DFT results

Formula	Symmetry	Functional	Result
BaZnCl4	Pnna, no. 52	r²SCAN+rVV10	size of the Zn NMR quadrupolar coupling CQ 4.75 MHz; highest-frequency Zn NQR line 1.41 MHz
La3ONTe2	Pnma	r²SCAN+rVV10	size of the N NMR quadrupolar coupling CQ 0.732 MHz; highest-frequency N NQR line 0.607 MHz
BiInTe3	P21/m, no. 11	r²SCAN+rVV10	size of the In NMR quadrupolar coupling CQ 174 MHz; highest-frequency In NQR line 28.8 MHz
La2CoGaC	P4/mmm, no. 123	DFT (r2SCAN)	size of the Co NMR quadrupolar coupling CQ 130 MHz; highest-frequency Co NQR line 27.8 MHz; EFG tensor eigenvalue Vzz for Ga 2.93 ×10²¹ V/m²; Ga quadrupolar asymmetry parameter ηQ 0.00; size of the Ga NMR quadrupolar coupling CQ 12.1 MHz; highest-frequency Ga NQR line 6.05 MHz